Calculated properties

We ran r2SCAN+D4 on ZnCdO2 (P4/mmm) (+2.4% uniaxial strain along [001]) and found that its atomic volume is 11.7 Å^3/atom.